Computed values

formula	space group	system	method	remark	result	experiment
LaGdB12	Fm-3m	+1% uniaxial strain along [110]	MACE-MPA-0 (machine-learned potential)	-	V/N 10.2 Å^3/atom	-
ζ′-Au5Sn	-	-	DFT-PBE	doubtful: it includes the strain energy of another functional's geometry	ΔH_f -0.02 eV atom⁻¹	formation enthalpy -34.8 kJ/mol, or -0.0601 eV/atom (ζ′, hcp)
W2Mo2SeTe7	P3m1	-	DFT (LDA)	-	harmonic average of the effective mass of holes over crystal directions 1.418 mₑ	-
CaLaSn6	P4/mmm, tetragonal	+2% biaxial strain in the (110) plane, other dimensions held	DFT-PBEsol	-	mean distance to the closest neighbouring atom 3.335 Å; minimum distance from Ca to its nearest neighbors 3.335 Å; first-shell Ca bond distance (max.) 3.401 Å	-
Co9NbTa2	P-3m1, trigonal	-	TPSS	-	electronic density of states near the Fermi level (within about 0.4 eV) 0.947 states/eV per atom	-
Ag2SrTa2Te7	I4/mmm	-	DFT-PBEsol	-	ΔH_f -0.17 eV atom⁻¹	-
MnVO2S2	Pm	at 8 GPa	DFT (r2SCAN)	-	electronic density of states near the Fermi level (within about 0.2 eV) 0.394 states/eV per atom; near-E_F spin polarization 78.57 %; maximum site-projected spin moment 3.410 μ_B	-
InGaP2	P3m1	+1.6% biaxial strain in the (0001) plane	DFT-PBE	-	ε_⊥ (normal to the (0001) plane) -0.661 %	-
KLaIrO4	I4mm	-	DFT-PBEsol	-	V/N 13.6 Å^3/atom	-
titania(B)	-	+3% biaxial strain in the (001) plane, other dimensions held	GFN1-xTB (tight binding)	-	strain energy 18.48 meV atom⁻¹; mean in-plane stress (negative in compression) 8.460 GPa	-
MgNaP	P6_3mc, hexagonal	+2.25% biaxial strain in the (0001) plane	PET-MAD-S 1.6 (machine-learned potential)	-	strain energy 9.441 meV atom⁻¹; mean in-plane stress (negative in compression) 2.581 GPa	-
Bi2Sb2SeTe5	R3m, rhombohedral	-	PBE+D3(BJ)	-	V/N 31.6 Å^3/atom	-
Ba2O6RuTi	P4/mmm, tetragonal	-	DFT-PBEsol	-	DOS(E_F) 0.393 states/eV per atom	-
NiCu	Pm-3m	-	vdW-DF-C09	-	calculated band gap 0.00 eV	-
Al7GaN8	Pmm2, orthorhombic	+1.5% uniaxial strain along [001], other dimensions held	rev-vdW-DF2	-	calculated minimum direct energy gap 3.325 eV	-
Cs3P	Fm-3m, cubic	at 2 GPa	DFT (LDA)	-	V/N 33.7 Å^3/atom	-